DFT results

According to ωB97M-V/SMD//B3LYP-D4, the aqueous cleavage of the Si-N bond of Si(NHSiH3)(NH2)2-NH2 (a cluster model of silicon nitride) by HF (3 further explicit waters, etchant at 1 mol/L, associative path) (remark: this method missed its lab check; ωB97M-V's Si-N barriers are far below those from measured etch rates) has a Gibbs free energy of activation ΔG‡ at 25 °C for the greatest climb from the reactants or any previously reached minimum of 14.2 kJ mol⁻¹ and a per-bond log10 TST rate (rate in s⁻¹) for 1 M etchant at T = 25 °C of 10.3. At the PBEsol + Boltzmann transport with a constant mean free path level, CrGa$_4$ in Im$\bar{3}$m (r2SCAN-optimized geometry) (remark: not checked against measurements) shows a three-axis average of the transverse orbital MR at a field-mean free path product of 100 T nm of 3.1 %, a three-axis average of the transverse orbital MR at a field-mean free path product of 1000 T nm of 140 %, a longitudinal orbital MR (three-axis average, field × mean free path = 100 T nm) of 0.97 % and a longitudinal orbital MR (three-axis average, field × mean free path = 1000 T nm) of 12 %.